{"compound": "tetragonal Ga3Ir4Fe", "space_group": "P4/mmm, No. 123", "system": "Ir-193 Mossbauer data", "method": "r²SCAN", "Mössbauer quadrupole splitting of iridium [mm/s]": 0.42, "principal component of the electric field gradient at the iridium site [×10²¹ V/m²]": 2.69, "EFG asymmetry parameter η at the Ir site": 0.36}
{"compound": "monoclinic Sn2AuTi8", "space_group": "C2/m, No. 12", "system": "Au-197 Mossbauer data", "method": "r²SCAN", "Mössbauer quadrupole splitting of gold [mm/s]": -3.51, "principal component of the electric field gradient at the gold site [×10²¹ V/m²]": -31.8, "EFG asymmetry parameter η at the Au site": 0.49}
{"compound": "orthorhombic Al3AuHf4", "space_group": "Pmm2, No. 25", "system": "Au-197 Mossbauer data", "method": "r²SCAN", "Mössbauer quadrupole splitting of gold [mm/s]": 4.07, "principal component of the electric field gradient at the gold site [×10²¹ V/m²]": 38.4, "EFG asymmetry parameter η at the Au site": 0.00}
{"compound": "tetragonal Al2PtIr", "space_group": "P4/mmm, No. 123", "system": "Ir-193 Mossbauer data", "method": "r²SCAN", "Mössbauer quadrupole splitting of iridium [mm/s]": -1.06, "principal component of the electric field gradient at the iridium site [×10²¹ V/m²]": -6.89, "EFG asymmetry parameter η at the Ir site": 0.00}
{"compound": "monoclinic AuCu2Ca2", "space_group": "C2/m, No. 12", "system": "Au-197 Mossbauer data", "method": "r²SCAN", "Mössbauer quadrupole splitting of gold [mm/s]": 1.29, "principal component of the electric field gradient at the gold site [×10²¹ V/m²]": 11.6, "EFG asymmetry parameter η at the Au site": 0.53}
{"compound": "Li2IrCuH6", "space_group": "P-3m1", "system": "193Ir Mössbauer spectrum", "method": "r²SCAN", "Mössbauer quadrupole splitting of iridium [mm/s]": 1.15, "principal component of the electric field gradient at the iridium site [×10²¹ V/m²]": 7.48, "EFG asymmetry parameter η at the Ir site": 0.00}
{"compound": "V2IrPd3", "space_group": "Pmm2", "system": "193Ir Mössbauer spectrum", "method": "r²SCAN", "Mössbauer quadrupole splitting of iridium [mm/s]": 2.04, "principal component of the electric field gradient at the iridium site [×10²¹ V/m²]": 13.2, "EFG asymmetry parameter η at the Ir site": 0.12}
{"compound": "monoclinic IrMg2Si2", "space_group": "C2/m, No. 12", "system": "Ir-193 Mossbauer data", "method": "r²SCAN", "Mössbauer quadrupole splitting of iridium [mm/s]": -2.91, "principal component of the electric field gradient at the iridium site [×10²¹ V/m²]": -18.8, "EFG asymmetry parameter η at the Ir site": 0.07}
{"compound": "tetragonal ZnIr2Ru", "space_group": "P4/mmm, No. 123", "system": "Ir-193 Mossbauer data", "method": "r²SCAN", "Mössbauer quadrupole splitting of iridium [mm/s]": 2.00, "principal component of the electric field gradient at the iridium site [×10²¹ V/m²]": 13.0, "EFG asymmetry parameter η at the Ir site": 0.00}
{"compound": "Ti5Mn4Au", "space_group": "P4/mmm", "system": "197Au Mössbauer spectrum", "method": "r²SCAN", "Mössbauer quadrupole splitting of gold [mm/s]": -2.02, "principal component of the electric field gradient at the gold site [×10²¹ V/m²]": -19.1, "EFG asymmetry parameter η at the Au site": 0.00}
{"compound": "orthorhombic In4AuNiSr2", "space_group": "Amm2, No. 38", "system": "Au-197 Mossbauer data", "method": "r²SCAN", "Mössbauer quadrupole splitting of gold [mm/s]": 1.02, "principal component of the electric field gradient at the gold site [×10²¹ V/m²]": 9.10, "EFG asymmetry parameter η at the Au site": 0.61}
{"compound": "monoclinic Au2NiY8", "space_group": "C2/m, No. 12", "system": "Au-197 Mossbauer data", "method": "r²SCAN", "Mössbauer quadrupole splitting of gold [mm/s]": -2.43, "principal component of the electric field gradient at the gold site [×10²¹ V/m²]": -21.8, "EFG asymmetry parameter η at the Au site": 0.57}
{"compound": "LaCoIrSn2", "space_group": "P4/nmm", "system": "193Ir Mössbauer spectrum", "method": "r²SCAN", "Mössbauer quadrupole splitting of iridium [mm/s]": 0.58, "principal component of the electric field gradient at the iridium site [×10²¹ V/m²]": 3.37, "EFG asymmetry parameter η at the Ir site": 0.86}
{"compound": "orthorhombic AlIn2Ir2NiTi3", "space_group": "Amm2, No. 38", "system": "Ir-193 Mossbauer data", "method": "r²SCAN", "Mössbauer quadrupole splitting of iridium [mm/s]": 3.92, "principal component of the electric field gradient at the iridium site [×10²¹ V/m²]": 24.1, "EFG asymmetry parameter η at the Ir site": 0.57}
{"compound": "monoclinic AuK4HI2", "space_group": "P2/m, No. 10", "system": "Au-197 Mossbauer data", "method": "r²SCAN+rVV10", "Mössbauer quadrupole splitting of gold [mm/s]": -0.48, "principal component of the electric field gradient at the gold site [×10²¹ V/m²]": -4.21, "EFG asymmetry parameter η at the Au site": 0.70}
{"compound": "CaYMg2Au4", "space_group": "P4/mmm", "system": "197Au Mössbauer spectrum", "method": "r²SCAN", "Mössbauer quadrupole splitting of gold [mm/s]": -0.24, "principal component of the electric field gradient at the gold site [×10²¹ V/m²]": -2.01, "EFG asymmetry parameter η at the Au site": 0.84}
{"compound": "hexagonal IrLa6Sb2", "space_group": "P-62m, No. 189", "system": "Ir-193 Mossbauer data", "method": "r²SCAN+rVV10", "Mössbauer quadrupole splitting of iridium [mm/s]": 3.61, "principal component of the electric field gradient at the iridium site [×10²¹ V/m²]": 23.0, "EFG asymmetry parameter η at the Ir site": 0.33}
{"compound": "trigonal AuAg2Pt3", "space_group": "P-3m1, No. 164", "system": "Au-197 Mossbauer data", "method": "r²SCAN", "Mössbauer quadrupole splitting of gold [mm/s]": -0.23, "principal component of the electric field gradient at the gold site [×10²¹ V/m²]": -2.20, "EFG asymmetry parameter η at the Au site": 0.00}
{"compound": "La2AuZn4Al3", "space_group": "P-4m2", "system": "197Au Mössbauer spectrum", "method": "r²SCAN", "Mössbauer quadrupole splitting of gold [mm/s]": -0.46, "principal component of the electric field gradient at the gold site [×10²¹ V/m²]": -4.37, "EFG asymmetry parameter η at the Au site": 0.00}
{"compound": "La2IrPt3Ge4", "space_group": "P-4m2", "system": "193Ir Mössbauer spectrum", "method": "r²SCAN", "Mössbauer quadrupole splitting of iridium [mm/s]": -2.01, "principal component of the electric field gradient at the iridium site [×10²¹ V/m²]": -13.0, "EFG asymmetry parameter η at the Ir site": 0.00}
{"compound": "orthorhombic Zn6AuRh5", "space_group": "Immm, No. 71", "system": "Au-197 Mossbauer data", "method": "r²SCAN", "Mössbauer quadrupole splitting of gold [mm/s]": -0.52, "principal component of the electric field gradient at the gold site [×10²¹ V/m²]": -4.58, "EFG asymmetry parameter η at the Au site": 0.67}
{"compound": "orthorhombic AuAg6Ge", "space_group": "Amm2, No. 38", "system": "Au-197 Mossbauer data", "method": "r²SCAN", "Mössbauer quadrupole splitting of gold [mm/s]": -0.38, "principal component of the electric field gradient at the gold site [×10²¹ V/m²]": -3.45, "EFG asymmetry parameter η at the Au site": 0.49}
{"compound": "Ni3IrSi2", "space_group": "Pmc21", "system": "193Ir Mössbauer spectrum", "method": "r²SCAN", "Mössbauer quadrupole splitting of iridium [mm/s]": 0.31, "principal component of the electric field gradient at the iridium site [×10²¹ V/m²]": 1.74, "EFG asymmetry parameter η at the Ir site": 0.95}
{"compound": "trigonal IrInBaO6", "space_group": "P312, No. 149", "system": "Ir-193 Mossbauer data", "method": "r²SCAN", "Mössbauer quadrupole splitting of iridium [mm/s]": 2.35, "principal component of the electric field gradient at the iridium site [×10²¹ V/m²]": 13.8, "EFG asymmetry parameter η at the Ir site": 0.83}
{"compound": "orthorhombic Ga3AuY4", "space_group": "Pmm2, No. 25", "system": "Au-197 Mossbauer data", "method": "r²SCAN", "Mössbauer quadrupole splitting of gold [mm/s]": -2.30, "principal component of the electric field gradient at the gold site [×10²¹ V/m²]": -19.6, "EFG asymmetry parameter η at the Au site": 0.83}
{"compound": "hexagonal IrTi3Hf2", "space_group": "P6_3/mmc, No. 194", "system": "Ir-193 Mossbauer data", "method": "r²SCAN", "Mössbauer quadrupole splitting of iridium [mm/s]": 4.20, "principal component of the electric field gradient at the iridium site [×10²¹ V/m²]": 27.3, "EFG asymmetry parameter η at the Ir site": 0.00}
{"compound": "rhombohedral Sn2AuS", "space_group": "R-3m, No. 166", "system": "Au-197 Mossbauer data", "method": "r²SCAN", "Mössbauer quadrupole splitting of gold [mm/s]": -2.46, "principal component of the electric field gradient at the gold site [×10²¹ V/m²]": -23.2, "EFG asymmetry parameter η at the Au site": 0.00}
{"compound": "orthorhombic AuY2As", "space_group": "Cmcm, No. 63", "system": "Au-197 Mossbauer data", "method": "r²SCAN", "Mössbauer quadrupole splitting of gold [mm/s]": -4.14, "principal component of the electric field gradient at the gold site [×10²¹ V/m²]": -38.7, "EFG asymmetry parameter η at the Au site": 0.21}
{"compound": "rhombohedral IrLu6O12", "space_group": "R-3, No. 148", "system": "Ir-193 Mossbauer data", "method": "r²SCAN", "Mössbauer quadrupole splitting of iridium [mm/s]": 1.28, "principal component of the electric field gradient at the iridium site [×10²¹ V/m²]": 8.30, "EFG asymmetry parameter η at the Ir site": 0.01}
{"compound": "monoclinic IrCoAs6", "space_group": "C2/m, No. 12", "system": "Ir-193 Mossbauer data", "method": "r²SCAN", "Mössbauer quadrupole splitting of iridium [mm/s]": -0.60, "principal component of the electric field gradient at the iridium site [×10²¹ V/m²]": -3.65, "EFG asymmetry parameter η at the Ir site": 0.63}
{"compound": "orthorhombic AuNb3Ta4", "space_group": "Pmmm, No. 47", "system": "Au-197 Mossbauer data", "method": "r²SCAN", "Mössbauer quadrupole splitting of gold [mm/s]": 1.73, "principal component of the electric field gradient at the gold site [×10²¹ V/m²]": 15.9, "EFG asymmetry parameter η at the Au site": 0.39}
{"compound": "hexagonal Ir3GdB2", "space_group": "P6/mmm, No. 191", "system": "Ir-193 Mossbauer data", "method": "r²SCAN", "Mössbauer quadrupole splitting of iridium [mm/s]": 0.90, "principal component of the electric field gradient at the iridium site [×10²¹ V/m²]": 5.76, "EFG asymmetry parameter η at the Ir site": 0.23}